r2SCAN predicts that a (010)-oriented ZnWO4 surface in P21/c (11.7 Å thick film) has an electron affinity (EA) of 4.92 eV.

PBEsol gives a (10-10)-oriented BaCa6 surface in R-3 (4.7 Å thick film) an E_vac − E_F of 2.69 eV.

PBEsol predicts that a (100)-oriented LaIrPtSi2 surface in P4/nmm (4.2 Å thick film) has a computed bandgap of 0.00 eV.

B1WC predicts that MgAg2SnSe4 in I-4 has a computed maximum gap around the Fermi energy of 1.194 eV and a computed E_gap (HOMO-LUMO) of 1.194 eV.

PET-OMAD-S (machine-learned potential) gives MoW3O8F8 in Imm2 (remark: doubtful: it includes the strain energy of another functional's geometry) a ΔH_mix relative to WO2F2 (Cmcm) and MoO2F2 (Cmcm) of 3.036 meV/atom.

PBEsol gives Co4Pt3 in I4/mmm a single-crystal elastic constant C13 of 192.7 GPa, a single-crystal elastic constant C33 of 340.7 GPa, a single-crystal elastic constant C44 of 140.1 GPa, a maximum site-projected spin moment of 1.837 μB, a Poisson's ratio ν_H in the Hill approximation of 0.298 and a longitudinal sound velocity v_l (polycrystalline) of 5.167 km s⁻¹.

r²SCAN+rVV10 gives a neutral Sn-on-Ti antisite (next to 4 S and 2 Se) in a sheet of TiSnS3Se (simulation box of 36 atoms) (remark: doubtful) an electron affinity (EA) of 5.63 eV.

HSE06 predicts that a (001)-oriented CsAuTe2Se surface in C2/c (11.4 Å thick film) has an electron affinity (EA) of 3.45 eV.

r2SCAN predicts that CoPdNi4B2 in Pm has a cell length a of 2.864 Å, a cell length b of 6.687 Å, a cell parameter along the c axis of 4.334 Å, a ρ of 8.942 g/cm3, a ⟨d_NN⟩ of 2.060 Å and an average bond length from Co to its 13 closest atoms of 2.501 Å.

r2SCAN gives Co5NiAl2 in Amm2 a net magnetic moment μ of 0.95 μB/atom.

LAK gives Al4B2N2AsP3 in P1 (remark: doubtful: it includes the strain energy of another functional's geometry) a ΔH_mix relative to Al2BNP2 (Cm) and Al2BNAs2 (Cm) of -2.386 meV/atom.

HSE06 gives Ge substituting for Sb in Zn3SbI3 in Pm (1 in 4) a computed maximum gap around the Fermi energy of 1.230 eV and a computed E_gap (HOMO-LUMO) of 0.000 eV.

BEEF-vdW predicts that a neutral missing Ag atom in Ca3PdAg2 in P4/mmm (simulation box of 24 atoms) has an electronic density of states near the Fermi level (within about 0.4 eV) of 0.578 states/eV per atom.

r2SCAN predicts that a (010)-oriented CaBiS2Br surface in C2/m (4.0 Å thick film) has an electron affinity (EA) of 3.57 eV.

r²SCAN+D3(BJ)-ATM predicts that Pt4S4Se3Te in Pm has an electronic density of states near the Fermi level (within about 0.4 eV) of 0.166 states/eV per atom.

PET-OMAD-S (machine-learned potential) predicts that a Bi atom occupying a Si lattice site in L12 Ni3Si (on 1 of 8 sublattice sites) has a ΔE_sub of 3.31 eV.

optB88-vdW predicts that a sheet of Hf2SnSe6 in C2/m (1 layer) has an enthalpy of formation of -0.94 eV per atom.

r2SCAN gives a (110)-oriented Pt2Au surface in I4/mmm (9.9 Å thick film) an electronic density of states near the Fermi level (within about 0.2 eV) of 1.227 states/eV per atom.

WC gives a neutral Sc-on-Te antisite in Sc6RhTe2 in P31m (27-atom simulation cell, with respect to the elemental phases) (remark: doubtful: it includes the strain energy of another functional's geometry) a ΔE_f of 3.33 eV.

r2SCAN gives Cd3HgSe2S2 in Amm2 an average bond length from Se to its 4 closest atoms of 2.650 Å.

PBEsol predicts that a (10-10)-oriented Ca3Zn2Ga surface in P-3m1 (13.3 Å thick film) has an E_vac − E_F of 3.12 eV.

PBEsol gives Zn2GeSiN4 in Pm a computed maximum gap around the Fermi energy of 0.695 eV and a computed E_gap (HOMO-LUMO) of 0.695 eV.

TASK predicts that the (100) surface of Tl2HgBr4 in C2/m (11.8 Å film) has a computed bandgap of 2.73 eV.

HSE06 gives an In atom occupying a Sn lattice site in LaPtSn in P31m (on 1 of 9 sublattice sites) a ΔE_sub of 0.04 eV.